## monoclinic Ga₂O₃, Sn_Ga-V_O, net charge +1, O and Ga sites with O–Ga bond lengths of 1.84–1.94 Å (×3) and 1.84–1.87 Å (×4) respectively
DFT-r2SCAN results
remark: such values missed their lab check, which had only other elements
mean initial-state Ga 2p binding energy shift of 2 atoms at 2.6 Å from the defect centre, relative to the pristine crystal: 0.89 eV
initial-state Ga 2p core-level binding energy shift relative to the pristine crystal for an atom 3.3 Å from the defect center: 0.30 eV

## hexagonal GaN, Sn_Ga-V_Ga, charge state -2
DFT-r2SCAN results
remark: such values missed their lab check, which had only other elements
initial-state Ga 2p core-level binding energy shift relative to the pristine crystal for an atom 2.8 Å from the defect center: -0.95 eV
mean initial-state Ga 2p binding energy shift of 2 atoms at 3.5 Å from the defect centre, relative to the pristine crystal: -1.10 eV
initial-state Ga 2p core-level binding energy shift relative to the pristine crystal for an atom 3.8 Å from the defect center: -1.00 eV
mean initial-state Ga 2p binding energy shift of 2 atoms at 4.1 Å from the defect centre, relative to the pristine crystal: -1.12 eV
mean initial-state Ga 2p binding energy shift of 2 atoms at 4.5 Å from the defect centre, relative to the pristine crystal: -1.13 eV

## zinc-blende GaAs, As_Ga-N_As, charge state 0
DFT-r2SCAN results
remark: such values missed their lab check, which had only other elements; one k-point can split like atoms by about 0.3 eV
mean initial-state Ga 2p binding energy shift of 3 atoms at 2.6 Å from the defect centre, relative to the pristine crystal: -0.21 eV

## InGaZnO₄ (P2/m), Ga_Zn-V_In, row-type Ga/Zn order, net charge -2, at the In position surrounded by 6 O between 2.15 and 2.21 Å away
DFT-r2SCAN results
remark: such values missed their lab check, which had only other elements
initial-state Ga 2p core-level binding energy shift relative to the pristine crystal for an atom 1.8 Å from the defect center: -0.30 eV
initial-state In 3d core-level binding energy shift relative to the pristine crystal for an atom 2.9 Å from the defect center: -0.84 eV
mean initial-state In 3d binding energy shift of 2 atoms at 3.6 Å from the defect centre, relative to the pristine crystal: -0.84 eV
mean initial-state In 3d binding energy shift of 2 atoms at 4.4 Å from the defect centre, relative to the pristine crystal: -0.97 eV